DFT results

rhombohedral Hg₄CdSe₅ (space group R3m); Stillinger-Weber (force field); volume 28.1 Å^3/atom
hexagonal MoSSe (space group P6̄m2), -0.8% isotropic strain within the (0001) plane; MACE-MPA-0+D3(BJ) (machine-learned potential); ΔE vs. the undeformed cell 2.186 meV per atom; avg. in-plane stress (+ = tension) -2.350 GPa